DFT results

Mo2TaSe2Te4 (P3m1, #156) by rev-vdW-DF2 → volume 24.9 Å³ per atom
Ca2PtO4 (Cmmm) by r2SCAN (remark: doubtful) → hole mass (harmonic mean over directions) 1.744 m_e